[PBEsol] Cu2Ag2Co3 (R3m, no. 160), (11-20) surface, film 3.9 angstroms in thickness: E_vac − EF = 4.45 eV
[HSE06] Ti2Ta3C5 (R-3m, no. 166), V_C⁰ (next to 3 Ta and 3 Ti), simulation box of 40 atoms: density of electronic states g(E) within roughly 0.4 eV on either side of the Fermi level = 0.229 states/eV per atom
[PBEsol] ScCoBN (P4/nmm): density of electronic states g(E) within roughly 0.4 eV on either side of the Fermi level = 0.365 states/eV per atom
[r2SCAN] GeSiC (P1), neutral Si-on-Ge antisite (site 1 of 4), 48-atom cell: average nearest-neighbor outward relaxation at the defect site = -0.037 angstrom, largest displacement of a host atom = 0.051 angstrom
[r2SCAN] ZnPt3Sr2Ge4 (C222, no. 21), In_Ge (site 3 of 3), 1/12 substitution: ΔE_sub = 0.00 eV
[PBEsol] Zn2HgCd3Te6 (P3m1, no. 156): E_f = -0.33 eV per atom
[PBEsol+U] CuLi3Cl4 (R3m, no. 160), (11-20) surface, film 7.6 angstroms in thickness (remark: doubtful: it includes the strain energy of another functional's geometry): surface energy = 0.21 J/m2
[LDA] GaB2P2Sb (P3m1), (11-20) surface, 5.4 Å film (remark: doubtful: it includes the strain energy of another functional's geometry): surface energy = 1.04 J/m2
[AM05] β-molybdenum monoboride, Au_Mo, x_Au = 12.5%: density of electronic states g(E) within roughly 0.4 eV on either side of the Fermi level = 0.440 states/eV per atom
[r2SCAN] SnPb3S4 (C2/m, no. 12), (010) surface, film 8.3 angstroms in thickness: conduction band minimum below the vacuum level = 3.21 eV
[LDA+U] GaCuSr2O3S (P4/nmm, no. 129), (100) surface, film 7.7 angstroms in thickness (remark: doubtful: it includes the strain energy of another functional's geometry): surface energy = 1.18 J/m2
[PBEsol] SnCd3Se4 (I-42m, no. 121), In_Sn, 1/4 substitution: ΔE_sub = -0.31 eV
[LDA] RbBrF (I4/mmm, no. 139): bulk modulus = 31 GPa
[r2SCAN] HgCd2MgSe4 (Pmm2, no. 25), Cl_Se (next to 2 Cd and 2 Hg), 1/16 substitution: lattice parameter a = 4.338 angstrom, lattice constant b = 8.623 angstrom, cell parameter along the c axis = 6.154 angstrom, average distance from the impurity site to the 4 nearest atoms = 2.901 angstrom, change in average atomic volume = 1.448 %
[rVV10] Al2Te5 (C2/m), sheet, 1 layer: ionization energy = 5.05 eV
[HSE06] BeCu2Br4 (I-42m), (100) surface, 5.6 Å film: ionization energy = 6.82 eV
[rMGGAC] 2H-niobium diselenide, S_Se, 1/16 substitution (remark: doubtful: the cells may differ in a second way, such as a distortion that only some of them made, so their differences needn't come from the stated change): density of electronic states g(E) within roughly 0.4 eV on either side of the Fermi level = 0.633 states/eV per atom
[LDA] Zr3Pd2Al (P4/mmm), Ta substituting for Zr (next to 4 Al, 4 Pd and 4 Zr), 1 in 12: density of electronic states g(E) within roughly 0.4 eV on either side of the Fermi level = 0.891 states/eV per atom
[LAK] Ru2CaSrGe2 (P4mm, no. 99), Ca_Sr⁰, simulation box of 24 atoms: density of electronic states g(E) within roughly 0.4 eV on either side of the Fermi level = 0.378 states/eV per atom
[optB88-vdW] AlIn5N5As (P3m1, no. 156): calculated ε(lowest unoccupied) − ε(highest occupied) = 0.000 eV
[DSH] Zn2SnSe4 (P-42m), neutral Sn interstitial, 28-atom cell: calculated largest energy gap near the Fermi level = 0.759 eV, calculated ε(lowest unoccupied) − ε(highest occupied) = 0.759 eV
[PBEsol] LuLi3Br6 (C2, no. 5), V_Lu⁰, simulation box of 50 atoms: net μ_spin per cell = 1 Bohr magnetons, maximum local spin moment = 0.199 Bohr magnetons
[MACE-MPA-0 (machine-learned potential)] CrW5 (C2/m, no. 12): bulk modulus = 350 GPa
[PBEsol] Zn3LaCa2 (P4/mmm, no. 123), (101) surface, film 10.3 angstroms in thickness: surface energy = 1.01 J/m2
[SevenNet-0 (machine-learned potential)] CuMnBa4Si6 (Fmm2, no. 42) (remark: not the ground state): volume = 25.8 Å³ per atom
[r2SCAN+SOC] Cu5AgNi (I4mm, no. 107), V_Ag⁰, simulation box of 35 atoms: density of electronic states g(E) within roughly 0.4 eV on either side of the Fermi level = 0.541 states/eV per atom
[MACE-MPA-0+D3(BJ) (machine-learned potential)] wolframite-type scandium tantalate (P2/c, no. 13), As_Sc, 1/4 substitution: ΔE_sub = 7.01 eV
[r2SCAN] PtRh3Y4 (P4/mmm, no. 123), V_Rh⁰ (site 1 of 3), 32 atoms per supercell, pure elements as reference: defect formation energy = 1.74 eV
[PBEsol] PtCo4 (I4/m, no. 87), (110) surface, film 4.0 angstroms in thickness: surface energy = 2.94 J/m2
[LDA] Al3Fe2Si (Fd-3m, no. 227): density of electronic states g(E) within roughly 0.4 eV on either side of the Fermi level = 0.582 states/eV per atom
[PBEsol] Ta7Nb5Cr4 (P-43m): volume = 15.9 Å³ per atom
[HSE06] LaLiO2 (P4/nmm, no. 129): electron band mass = 0.58 mₑ